crystal, symmetry, observed, functional, remark, highest magnetic moment on any atom [μB], saturation magnetic polarisation Js [T], absolute value of the spin polarization at EF [%], min(E_non-FM) − EFM [meV per magnetic atom]
Cs2SeI4, #139, -, r²SCAN+rVV10, the magnetic order is undecided, 0.43, 0.00, 0.0, -3
NpIr2, Fd-3m, "ordered moment 0.6 μB (cubic Laves phase (MgCu2 type), for Np, neutron diffraction or Mössbauer)", r²SCAN, -, 3.59, 0.77, 47, 19